First-principles data

crystal  symmetry  system  functional  result
wurtzite GaN  -  Be substituting for Ga adjacent to Zn substituting for Ga, charge -1, spin 1/2, about C1 symmetry, nucleus: N with 1 Be at 1.81 Å, 2 Ga at 1.95 to 1.96 Å and 1 Zn at 2.30 Å, with the most spin  DD-PBE0 on HSE06 geometries  a_iso(¹⁴N) 19.4 MHz; ¹⁴N anisotropic hyperfine constant b (A∥ = a + 2b) 30.3 MHz; ¹⁴N nuclear quadrupole coupling constant 4.49 MHz; local spin population from Voronoi analysis 0.646 electrons
wurtzite AlN  P63mc  Zr on Al's site next to a vacancy of Al, charge 0, spin 1, about Cs symmetry, nucleus: N with 4 Al at 1.89 to 1.90 Å, 2.89 Å from the atom with the most spin, mean of 2 alike  HSE06  a_iso(¹⁴N) 2.08 MHz; ¹⁴N anisotropic hyperfine constant b (A∥ = a + 2b) 1.11 MHz; ¹⁴N nuclear quadrupole coupling constant -0.03 MHz; local spin population from Voronoi analysis 0.037 electrons; site-projected net spin of s character (PAW sphere) 0.002 electrons; p-projected spin magnetization within the atom's PAW sphere 0.028 electrons